wurtzite GaN with Ca on 33.3% of the cation sites and Ta on 16.7% of the cation sites, stress-free, one quasi-random Ga24Ca16Ta8N48 cell, single domain; HSE06 (remark: not checked against measurements); e31: -0.41 C m⁻²; e15: -0.19 C m⁻²; e31,f piezoelectric coefficient of a substrate-clamped film: -0.29 C m⁻²
cristobalite-like GeSe2 in I-42d, P on Ge's site; HSE06; nearest-neighbour P–Se distance, charge state +1: 2.22 angstrom; phosphorus displacement from the lattice site in the +1 charge state: 0.01 angstrom; nearest-neighbour P–Se distance, charge state -1: 2.31 angstrom; phosphorus displacement from the lattice site in the -1 charge state: 0.48 angstrom
amorphous WO3, OH coverage 4.1 nm⁻² (native WOx model), aniline adsorbed, 1.46 nm² surface unit cell; transition-state theory on optB88-vdW//r2SCAN+rVV10 (remark: not checked against measurements; one patch of a glass that a learned potential made); Arrhenius E_des for intact molecular desorption at 250 °C: 1.09 eV; 150 °C rate constant for desorption as the intact molecule, as log10(k/s⁻¹): 4.8; 250 °C rate constant for desorption as the intact molecule, as log10(k/s⁻¹): 7.3; 350 °C rate constant for desorption as the intact molecule, as log10(k/s⁻¹): 8.9; 450 °C rate constant for desorption as the intact molecule, as log10(k/s⁻¹): 10.1
TS2 for aqueous Ge–Si hydrolysis of GeH(GeH3)(SiH3)-SiH3 (SiGe cluster model) by H2O, 3 further explicit waters, in pure water, direct path with no adduct; at this point: 2 H transfers; ωB97M-V/SMD//B3LYP-D4; charge of the central Ge in Knizia's intrinsic atomic orbital scheme: 0.49 e; partial charge on the leaving silicon from intrinsic atomic orbital analysis: -0.26 e
amorphous oxide with a metal composition of In:Ga:Zn = 2:1:1, O atom (bonded to 2 In and 2 Zn at 1.91 to 2.28 Å), non-defective cell, melt-quench realization 1; r²SCAN (remark: such values missed their lab check; a learned potential made the glass; the sign means little, as η is near 1); ¹⁷O NMR quadrupolar coupling parameter C_Q: 2.22 MHz; EFG asymmetry parameter η: 0.94
non-crystalline Ga-Zn oxide of metal composition Ga:Zn = 1:5, O atom (bonded to 4 Zn; 3.53 Å from the defect) at an O vacancy (charge +2; the missing O was bonded to 4 Zn; nearest metals Zn at 2.4 Å, Zn at 2.5 Å, Zn at 2.5 Å, Zn at 2.7 Å and Zn at 3.6 Å); HSE06 on r2SCAN geometries (remark: such values missed their lab check; a learned potential made the glass); ¹⁷O NMR quadrupolar coupling parameter C_Q: 2.63 MHz
Ga-P scission by HOAc (aqueous, GaP modeled as the cluster Ga(OH)2(H2O)-PH2), pathway other than the lowest located, new ligand first coordinates at the metal center, 3 additional waters treated explicitly, 1 molar etchant; LC-ωPBE-D3(BJ)/SMD//B3LYP-D4 (remark: this method missed its lab check; the metal has fewer neighbors than in many solids, so may react far more easily than its film; the metal may hold too few waters; ωB97M-V's barriers on metals are below measured ones); Gibbs energy of activation at 25 °C taken as the largest increase from the reactants or any preceding minimum: 65.0 kJ mol⁻¹
non-crystalline In-Ga oxide of metal composition In:Ga = 1:1, 11 non-hydroxyl O atoms (those within 4 Å of the defect) at interstitial H (charge +1; as a hydroxyl; nearest metals Ga at 2.5 Å, Ga at 2.6 Å, In at 2.7 Å, In at 3.0 Å and In at 3.0 Å); r²SCAN (remark: not checked against measurements; a learned potential made the glass; without the cell's charged background, about 0.2 eV higher per unit of positive charge); average initial-state O 1s core-level binding energy shift relative to the same atoms in the defect-free structure: 0.19 eV
TaCl5(a) → TaCl4(a) + Cl(a) on the Al-terminated (110) face of Al3Ta; optB88-vdW//rev-vdW-DF2 (remark: the same calculation in rev-vdW-DF2 missed its lab check; the program warned about an electronic state); activation energy (Ea) relative to the adsorbed reactant state: 0.30 eV; transition-state energy relative to the gas-phase reactant: -2.03 eV
clean (110) surface of molybdenum, reaction MoO2Cl2 → MoOCl2* + O* at a full inhibitor layer of 3-hexyne (bound by hexyne → C6H9* + ½ H2; 3.3 per nm²), cell footprint 1.54 nm², gas pressure set to 10 Pa; transition-state theory on r2SCAN+rVV10 (remark: not checked against measurements; from a constrained structure, not a true saddle; other bonds change too; the adsorbed precursor is ionized, so this holds only at about one per cell; the top may be a constrained point on the way into the layer; with estimated vibrations); log10(net TOF / s⁻¹) at 250 °C, without competing reactions: -2.4; log10(net TOF / s⁻¹) at 400 °C, without competing reactions: -2.0; log10(net TOF / s⁻¹) at 550 °C, without competing reactions: -1.8
gaseous Si(CH2Ph)F3⁻, doublet, anion of: (benzyl)trifluorosilane; ωB97X-D3(BJ) (remark: the ion is at best metastable); Hirshfeld charge q(Si): 0.24 e; Hirshfeld charge on the benzyl ligand: -0.40 e; minimum Hirshfeld atomic charge q(F): -0.31 e; Hirshfeld charge of the most positive fluorine atom: -0.27 e; Hirshfeld spin population on the Si atom: 0.59; Hirshfeld spin population on the benzyl ligand: 0.27
hexagonal gallium nitride in #186, sulfur on the nitrogen sublattice at a threading mixed dislocation with b = 1/3⟨11-23⟩, b = (1/3)⟨11-23⟩, u = [0001], gliding on (1-100), lowest-energy core of those found, linear defect density 1/(10.4 Å); HSE06 on r2SCAN geometries (remark: the same calculation in r2SCAN missed its lab check in Si; may not be converged with the cell's size; the clean core glided as it trapped holes); defect–dislocation binding energy at EF = EV + 1 eV, positive for attraction: 1.99 eV; defect–dislocation binding energy at EF = EV + 2.79 eV, positive for attraction: 3.42 eV